yttrium aluminum monoclinic (P21/c), interstitial aluminum
functional: r2SCAN with HSE06 band edges
remark: further charges may be stable
(+/3+) thermodynamic transition level above the valence band edge: 4.27 eV
(+/3+) thermodynamic transition level below the conduction band edge: 1.76 eV

NASICON-type RbSn2(PO4)3, nickel substituting for tin, site 6c at 0 0 0.15
functional: r2SCAN with HSE06 band edges
remark: further charges may be stable
(-/0) thermodynamic transition level above the valence band edge: 1.89 eV
(-/0) thermodynamic transition level below the conduction band edge: 3.82 eV
(2-/-) thermodynamic transition level above the valence band edge: 2.97 eV
(2-/-) thermodynamic transition level below the conduction band edge: 2.73 eV